First-principles data

compound & symmetry & case & functional & remark & result \\
\hline
PdSn4 & No. 68 & after r2SCAN structural relaxation, unit cell with c < a < b & r²SCAN + SOC + Boltzmann transport with a constant mean free path & the same calculation in r2SCAN missed its lab check; the mean Hall coefficient's sign depends on the scattering that is assumed & ordinary R_H (B ∥ a, B → 0, 295 K) -3.58 ×10⁻¹⁰ m³/C; ordinary low-field Hall coefficient R_H for B ∥ b at 295 K (negative for electrons) 1.46 ×10⁻¹⁰ m³/C; low-field ordinary R_H (295 K, H ∥ c) -0.594 ×10⁻¹⁰ m³/C; ordinary R_H at 295 K (low-field limit, directional average, negative if electron-like) -0.906 ×10⁻¹⁰ m³/C \\
amorphous Si3N4 surface with 4.3 NH2 nm⁻² and 4.3 NH nm⁻² & - & reaction RuO4 → RuO4* (in which the surface's Si-N bond parts) at a full inhibitor layer of hexafluoroacetylacetone (enol) (bound by Hhfac + NH2* → C5HO2F6* + NH3; 1.7 per nm²), less one molecule per cell,, lateral cell area 1.16 nm², under 10 Pa of gas & transition-state theory on rev-vdW-DF2//r²SCAN+rVV10 & not checked against measurements; a structure isn't fully relaxed; from a constrained structure, not a true saddle; its edge-sharing tetrahedra may be unusually reactive; one patch of a glass that a learned potential made; the slab has a lower form; with estimated vibrations & log10 of the forward rate constant from the adsorbed state (s⁻¹) at 250 °C -20.0 \\
dissociative electron attachment to gas-phase AlH2(SH) yielding H⁻ and AlH(SH) & - & - & PBE0-D3(BJ)//ωB97X-D3(BJ) & not checked against measurements & thermodynamic threshold (T = 0 K) 2.76 eV \\
one extra Rh atom in amorphous SiC:H containing 42% H & - & charge state +1, averaged over the lowest-energy site in each cell & r2SCAN & this method missed its lab check; the glass is a bond-switching model & d_NN of Rh 1.67 Å \\